Simulation summary

Q: What does WC give for Ag2SrSnCl6 in R3?
A: The cell volume per atom is 26.9 Å³/atom.

Q: What does r2SCAN+SOC give for La4Pd2Zn2BC in I4/mmm (-2.4% uniaxial strain along [100])?
A: The cell volume per atom is 23.2 Å³/atom.

Task: estimate the DFT (r2SCAN) result for Hf2TiN2 in R-3m.
Answer: cell volume per atom 13.0 Å³/atom

Q: What does DFT-PBEsol give for Al4PAs2Sb in R3m (at 3 GPa)?
A: The cell volume per atom is 22.8 Å³/atom.